{"compound": "amorphous Al2O3 with 7.2 OH per nm²", "system": "reaction O-H* + Mo(NtBu)2(NMe2)2 → O-Mo(NtBu)2(NMe2)* + HNMe2 (Mo(NtBu)2(NMe2)2 = bis(tert-butylimido)bis(dimethylamido)molybdenum) at a full inhibitor layer of acetylacetone (enol) (bound by Hacac + OH* → C5H7O2* + H2O; 3.6 per nm²), less one molecule per cell,, 1.11 nm² cell, gas at 10 Pa", "method": "transition-state theory on ωB97M-V//r2SCAN+rVV10", "remark": "not checked against measurements; a lower path may exist; crowded by its periodic images; one patch of a glass that a learned potential made; the slab has a lower form; with estimated vibrations", "log10(r_net / s⁻¹) per site at 150 °C, competing reactions neglected": -17.2, "log10(r_net / s⁻¹) per site at 250 °C, competing reactions neglected": -15.4, "log10(r_net / s⁻¹) per site at 350 °C, competing reactions neglected": -14.1}
{"compound": "amorphous Si3N4 with 4.3 NH2 and 4.3 NH per nm²", "system": "reaction [C5H7O2]* + RuCpEt(CO)2 → [C5H7O2]Ru(C5H5)Et(CO)* + CO (RuCpEt(CO)2 = dicarbonyl(cyclopentadienyl)(ethyl)ruthenium) at a full inhibitor layer of acetylacetone (enol) (bound by Hacac + NH2* → C5H7O2* + NH3; 3.4 per nm²), less one molecule per cell,, 1.16 nm² cell, gas at 10 Pa", "method": "transition-state theory on rev-vdW-DF2//r2SCAN+rVV10", "remark": "not checked against measurements; an unconfirmed saddle; its edge-sharing tetrahedra may be unusually reactive; one patch of a glass that a learned potential made; the separated products may be too high; the slab has a lower form; with estimated vibrations", "log10(r_net / s⁻¹) per site at 150 °C, competing reactions neglected": -22.2, "log10(r_net / s⁻¹) per site at 250 °C, competing reactions neglected": -18.5, "log10(r_net / s⁻¹) per site at 350 °C, competing reactions neglected": -15.9}